Simulation summary

At the PBEsol ΔSCF on r²SCAN+rVV10 geometries level, a surface Ir atom (bonded to 9 Ir, and to O of the adsorbate; level with the adsorbate-free surface's top heavy atom) beside intact adsorbed H2O2 on pristine iridium (111) substrate (coverage 0.98 per nm²) (remark: at best metastable, as a reacted form is lower) shows a core-level Ir 4f7/2 binding energy (from the Fermi level, calibrated to one measured line) of 60.66 eV and a core-level Ir 4f7/2 binding-energy shift (relative to the substrate's own line) of -0.14 eV.